Crystal & System & Theory & Remark & Result \\
\hline
amorphous In-Ga-O with In:Ga = 1:5 & O atom (bonded to 2 In and 2 Ga at 1.88 to 2.42 Å), no defects, quench #6 & HSE06 on r2SCAN geometries & such values missed their lab check; a learned potential made the glass & electric quadrupole coupling constant C_Q of the O-17 nucleus 3.61 MHz \\
a-InGaZnO (In:Ga:Zn = 1:4:1) & O atom (bonded to 1 In, 2 Ga and 1 Zn; 2.68 Å from the defect) at an O vacancy holding one H (charge +1; as H on metal; the missing O was bonded to 2 Ga; nearest metals Ga at 1.8 Å, Ga at 2.4 Å, Zn at 2.7 Å, Ga at 2.9 Å and Zn at 3.0 Å) & HSE06 on r2SCAN geometries & such values missed their lab check; a learned potential made the glass & electric quadrupole coupling constant C_Q of the O-17 nucleus -2.66 MHz \\
a-InGaZnO (In:Ga:Zn = 2:1:3) & O atom (bonded to 2 In and 1 Ga; 3.06 Å from the defect) at an O vacancy holding one H (charge -1; as H on metal; the missing O was bonded to 2 In and 2 Zn; nearest metals In at 2.2 Å, In at 2.3 Å, Zn at 2.4 Å, Ga at 2.9 Å and Zn at 3.0 Å) & LAK on r2SCAN geometries & such values missed their lab check; a learned potential made the glass; it may ionize in a larger cell; metals trap two of the electrons, and in HSE06 such forms are almost never as stable as charge +1 & electric quadrupole coupling constant C_Q of the O-17 nucleus 4.13 MHz \\
a-InGaZnO (In:Ga:Zn = 1:3:2) & O atom (bonded to 1 In and 3 Zn; to 1 In and 2 Zn without the defect; 3.14 Å from the defect) at an O vacancy (charge 0; the missing O was bonded to 2 In and 2 Zn; nearest metals Zn at 1.4 Å, In at 1.8 Å, Zn at 2.3 Å, In at 3.1 Å and Zn at 3.2 Å) & DFT (r2SCAN) & such values missed their lab check; a learned potential made the glass & electric quadrupole coupling constant C_Q of the O-17 nucleus -3.20 MHz; electric field gradient asymmetry parameter 0.50 \\
a-InGaZnO (In:Ga:Zn = 3:1:2) & O atom (of a hydroxyl; neighbours Zn at 2.11 Å (which has 4 O), In at 2.17 Å (5 O), In at 2.34 Å (6 O); H at 0.980 Å; 0.98 Å from the defect) at interstitial H (charge +1; as a hydroxyl; nearest metals Zn at 2.4 Å, In at 2.5 Å, Zn at 2.7 Å, In at 2.8 Å and Ga at 2.8 Å) & HSE06 on r2SCAN geometries & such values missed their lab check; a learned potential made the glass & electric quadrupole coupling constant C_Q of the O-17 nucleus -5.52 MHz; electric field gradient asymmetry parameter 0.73 \\
amorphous In-Ga-O with In:Ga = 2:1 & O atom (bonded to 3 In and 1 Ga; to 3 In without the defect; 3.81 Å from the defect) at an O vacancy (charge +2; the missing O was bonded to 3 In and 1 Ga; nearest metals In at 2.4 Å, Ga at 2.5 Å, In at 2.5 Å, In at 2.6 Å and Ga at 3.3 Å) & HSE06 on r2SCAN geometries & such values missed their lab check; a learned potential made the glass; includes a lasting rearrangement of the glass & electric quadrupole coupling constant C_Q of the O-17 nucleus 4.02 MHz \\
a-InGaZnO (In:Ga:Zn = 2:1:2) & O atom (bonded to 1 In, 1 Ga and 1 Zn; 3.41 Å from the defect) at an O vacancy with one H 2.2 Å away (charge -1; as H on metal; the missing O was bonded to 1 In and 3 Zn; the metals nearest to the vacant site are Zn at 1.5 Å, In at 1.9 Å, Zn at 2.4 Å, Zn at 2.5 Å and Zn at 3.7 Å) & DFT (r2SCAN) & such values missed their lab check; a learned potential made the glass; metals trap two of the electrons, and in HSE06 such forms are almost never as stable as charge +1 & electric quadrupole coupling constant C_Q of the O-17 nucleus 5.15 MHz; electric field gradient asymmetry parameter 0.22 \\
amorphous Ga-Zn-O with Ga:Zn = 1:5 & O atom (bonded to 4 Zn; 2.80 Å from the defect) at an O vacancy (charge +2; the missing O was bonded to 1 Ga and 2 Zn; nearest metals Zn at 1.8 Å, Zn at 1.8 Å, Ga at 2.9 Å, Zn at 3.1 Å and Zn at 3.5 Å) & DFT (r2SCAN) & such values missed their lab check; a learned potential made the glass & electric quadrupole coupling constant C_Q of the O-17 nucleus -2.43 MHz; electric field gradient asymmetry parameter 0.70 \\
a-InGaZnO (In:Ga:Zn = 3:1:1) & O atom (bonded to 3 In; to 4 In without the defect; 3.74 Å from the defect) at interstitial H (charge -1; as a hydroxyl; nearest metals Zn at 2.3 Å, In at 2.5 Å, Zn at 2.5 Å, In at 2.7 Å and In at 3.0 Å) & DFT (r2SCAN) & such values missed their lab check; a learned potential made the glass; metals trap two of the electrons, and in HSE06 such forms are almost never as stable as charge +1 & electric quadrupole coupling constant C_Q of the O-17 nucleus 4.38 MHz; electric field gradient asymmetry parameter 0.69 \\
a-InGaZnO (In:Ga:Zn = 1:2:1) & O atom (bonded to 1 In and 3 Ga; to 1 In and 2 Ga without the defect; 2.55 Å from the defect) at an O vacancy holding two H (charge +2; as one H on metal and a hydroxyl; the missing O was bonded to 1 In, 1 Ga and 1 Zn; nearest metals Zn at 1.9 Å, Ga at 2.1 Å, In at 2.9 Å, Ga at 3.3 Å and Ga at 3.3 Å) & DFT (r2SCAN) & such values missed their lab check; a learned potential made the glass & electric quadrupole coupling constant C_Q of the O-17 nucleus 3.56 MHz; electric field gradient asymmetry parameter 0.34 \\
a-InGaZnO (In:Ga:Zn = 2:3:1) & O atom (bonded to 2 In and 1 Ga; 2.82 Å from the defect) at an O vacancy (charge 0; the missing O was bonded to 1 In and 2 Ga; nearest metals Ga at 1.6 Å, In at 1.7 Å, Ga at 2.2 Å, Zn at 2.9 Å and In at 3.1 Å) & LAK on r2SCAN geometries & such values missed their lab check; a learned potential made the glass & electric quadrupole coupling constant C_Q of the O-17 nucleus 5.54 MHz \\
Ga₂O₃ (amorphous) & O atom (bonded to 3 Ga; 3.67 Å from the defect) at an O vacancy (charge +2; the missing O was bonded to 3 Ga; nearest metals Ga at 1.9 Å, Ga at 1.9 Å, Ga at 2.0 Å, Ga at 3.1 Å and Ga at 3.2 Å) & LAK on r2SCAN geometries & such values missed their lab check; a learned potential made the glass & electric quadrupole coupling constant C_Q of the O-17 nucleus 5.62 MHz \\
amorphous Ga-Zn oxide (Ga:Zn = 2:1) & O atom (bonded to 3 Zn at 1.83 to 1.89 Å), defect-free, quenched sample 6 & HSE06 on r2SCAN geometries & such values missed their lab check; a learned potential made the glass & electric quadrupole coupling constant C_Q of the O-17 nucleus 4.14 MHz \\
a-InGaZnO (In:Ga:Zn = 5:1:6) & O atom (bonded to 1 In and 3 Zn at 1.89 to 2.07 Å), no defects, quench #7 & DFT (r2SCAN) & such values missed their lab check; a learned potential made the glass & electric quadrupole coupling constant C_Q of the O-17 nucleus -1.53 MHz; electric field gradient asymmetry parameter 0.42 \\
amorphous In-Zn-O with In:Zn = 1:5 & O atom (bonded to 2 In and 2 Zn; 3.66 Å from the defect) at an O vacancy (charge +2; the missing O was bonded to 4 Zn; nearest metals Zn at 1.9 Å, Zn at 2.0 Å, Zn at 2.1 Å, Zn at 2.9 Å and Zn at 3.3 Å) & DFT (r2SCAN) & such values missed their lab check; a learned potential made the glass & electric quadrupole coupling constant C_Q of the O-17 nucleus -2.26 MHz; electric field gradient asymmetry parameter 0.39 \\
amorphous In-Zn-O with In:Zn = 5:1 & O atom (bonded to 3 In and 1 Zn at 1.99 to 2.37 Å) (the lower in coupling of 2 such), no defects, quench #6 & HSE06 on r2SCAN geometries & such values missed their lab check; a learned potential made the glass & electric quadrupole coupling constant C_Q of the O-17 nucleus -2.75 MHz \\